DFT (PBEsol) predicts that Pt4Ni6LiAu [I4/mmm] (remark: without LO-TO splitting) has a highest-frequency Γ mode without LO–TO splitting of 405 cm-1. BLYP predicts that ordered Ag3Ta0.5Nb0.5S4 [P-4m2] has an electron band mass of 1.46 mₑ. MVS predicts that YSc2Al2N5 [Cm] has an electron band mass of 0.34 mₑ. PBEsol+D3(BJ) predicts that MgGeAsP [I212121] (remark: doubtful) has a static dielectric constant κ of 12.9.